Calculated properties

Ta₇VC₈ (space group P-1), neutral vacant C site (Va_C) (site 1 of 4), 32-atom cell, chemical potentials of the pure elements by r2SCAN+SOC (remark: doubtful: it includes the strain energy of another functional's geometry) → formation energy 0.70 eV
dicalcium plumbide (space group Pnma), neutral vacant Ca site (Va_Ca) (4-fold site), 24-atom cell, Pb-rich growth conditions by BEEF-vdW (remark: doubtful: it includes the strain energy of another functional's geometry) → formation energy 0.47 eV
Si₇C₅ (space group Pm), neutral Li interstitial (Liᵢ), 24-atom cell, C-rich growth conditions by r2SCAN → formation energy 0.44 eV
Cd2Zn3SSe4 (space group C2), neutral Zn-on-Cd antisite, 40-atom cell, from the pure elements by r2SCAN → formation energy -0.14 eV